First-principles data

tungsten dioxide in I4_1/amd, tetragonal / HSE12s / density of states within about 0.2 eV of the Fermi energy 0.214 states/eV per atom
In6N3As2Sb in Cm, monoclinic / optB88-vdW (remark: doubtful: it includes the strain energy of another functional's geometry) / ΔHf 0.0 eV/atom
RhFe2Zr3 in P4/mmm, tetragonal / PBEsol / net magnetization 0.2 μ_B/atom
Al6NiCu3Co2 in Pm, monoclinic / r2SCAN / calculated electronic band gap 0.0 eV
MgY2Pd3 in P4/mmm / r2SCAN (remark: doubtful: the k-mesh, or the interpolation on it, may be too coarse) / density of states within about 0.2 eV of the Fermi energy 0.442 states/eV per atom
AlCo7 in Fm-3m, cubic / TM / density of states within about 0.2 eV of the Fermi energy 0.822 states/eV per atom / spin polarization P close to the Fermi level -51.42 % / highest spin moment of any atom 1.629 μB
cadmium sulphide in R3m, rhombohedral / LDA / effective mass of electrons 0.12 m0 [observed: CdS (P63mc): electron mass = 0.2 m_e (at Γ)]
Pb3Sb2O8 in C2/m, monoclinic, ε_biax = +3% in the (001) plane, all other strains zero / rev-vdW-DF2 / effective mass of electrons 0.38 m0